When Au4TeO5 (space group I4mm) is calculated with DFT-PBEsol, the ΔEf is -0.19 eV/atom.
We ran SevenNet-0 (machine-learned potential) on Sc5Mn4Cu (space group P4/mmm) and found that its bulk modulus B is 59 GPa.
We ran DFT-HSE06 on Sc2NiCu2 (space group I4/mmm) and found that its lowest zone-centre optic mode frequency (negative when imaginary) is 118.8 cm^-1.
We ran BEEF-vdW on YPd5Se (space group P4/mmm) and found that its 589 nm reflectivity is 49.23 %, its refractive index n (λ = 193 nm) is 1.188 and its k (193 nm) is 1.870.
We ran mTASK on SnGe2Br6 (space group C2/m) and found that its calculated band gap is 3.13 eV.
When ordered Ge0.5Si0.5O2 (space group P-42_1m) ((001) biaxial strain, ε = +0.8%) is calculated with DFT-r2SCAN, the conduction-band effective mass is 0.37 m_e.
When LiAgAlInS4 (space group I-4) is calculated with SG4, the conduction-band effective mass is 0.26 m_e.
We ran DFT-HSE06 on Sb7O5F11 (space group C2) and found that its calculated smallest valence-to-conduction band gap at the same k-point is 4.836 eV.
We ran MS-B86bl on ZrAuSn (space group Pnma) (remark: doubtful: it includes the strain energy of another functional's geometry) and found that its ΔEf is -0.59 eV/atom.
We ran DFT-r2SCAN on Sr2CaGa2As4 (space group C2/m) and found that its shortest Ca–neighbor distance in the first coordination shell is 2.971 Å and its distance from calcium to the furthest atom in its first coordination sphere is 3.369 Å.
We ran PET-OMat-S (machine-learned potential) on Cr3Hf4 (space group I4/mmm) and found that its bulk modulus B is 89 GPa.
When CaY2Au2AgIn3 (space group Ima2) is calculated with DFT-HSE06, the mean density of states in a window of roughly ±0.4 eV centred on EF is 0.383 states/eV per atom.
We ran DFT-HSE06 on Li3UO4 (space group I4/mmm) and found that its calculated band gap is 3.44 eV.
When Ti3Ta3C4 (space group P3m1) is calculated with DFT-HSE06, the mean density of states in a window of roughly ±0.2 eV centred on EF is 0.445 states/eV per atom.
We ran PBEsol+SOC on Co3Pt2 (space group P-3m1) (+1.5% biaxial strain in the (0001) plane) and found that its mean density of states in a window of roughly ±0.2 eV centred on EF is 1.034 states/eV per atom, its maximum spin magnetic moment on a single atom is 1.824 μB and its maximum on-site orbital magnetic moment (absolute value) is 0.104 μB.
We ran DFT-r2SCAN on Y2ZrC3 (space group P-3m1) and found that its mean density of states in a window of roughly ±0.2 eV centred on EF is 0.596 states/eV per atom.